We ran r²SCAN on an O atom (bonded to 2 Ga and 1 Zn; 3.00 Å from the defect) at an O vacancy (charge +2; the missing O was bonded to 1 In, 1 Ga and 1 Zn; nearest metals Zn at 2.1 Å, In at 2.5 Å, Ga at 3.0 Å, Ga at 3.1 Å and Ga at 3.5 Å) in InGaZnO₄ (amorphous, quench rate = 270 K/ps) (remark: such values missed their lab check; a learned potential made the glass; the sign means little, as η is near 1) and found that its ¹⁷O QCC (C_Q) is 4.78 MHz and its EFG tensor asymmetry is 0.95.

We ran rev-vdW-DF2 on r²SCAN+rVV10 geometries on one Sb atom on free-standing pristine monolayer 1T-SnS2 (remark: not checked against measurements) and found that its barrier to cross the sheet from its landing position is 2.81 eV and its energy barrier for passing through the monolayer from its lowest-energy site is 2.91 eV.

When the reaction Mo(cyclo[CCHCHCHCH])(CH2CHCH2)(CO)2* → Mo(CH2CHCH2)(CO)2* + cyclo[CCHCHCHCH]* on Mo(111) is calculated with RPBE//rev-vdW-DF2 (remark: this method puts whole depositions too far uphill), the reaction energy relative to isolated adsorbed species, without coadsorbate interactions is -0.83 eV.

We ran r²SCAN ΔSCF on HSE06 geometries on an In atom (bonded to 5 O at 2.01 to 2.30 Å; 6.2 Å into the amorphous In3GaZn2O8 from the interface) in a stack of amorphous In₃GaZn₂O₈ with an amorphous Al₂O₃ overlayer (remark: atoms' shifts narrowly missed their lab check; one small model of the interface) and found that its ΔE_B(In 3d) referenced to the average line position inside the a-In₃GaZn₂O₈ layer is 0.20 eV.